First-principles data

formula  space group  theory  remark  formation enthalpy [eV/atom]
trigonal B₂AsSb  P3m1, trigonal  revPBE  -  0.24
orthorhombic TiNbGe₄  F222, orthorhombic  r2SCAN  -  -0.36
GaC6  P6/mmm  PET-OMat-S (machine-learned potential)  doubtful: it relaxed to a cell whose proportions differ from the given one's by over 8%  0.15
cubic Ru₂FeSi  Fm3̄m, cubic  PBE  -  -0.34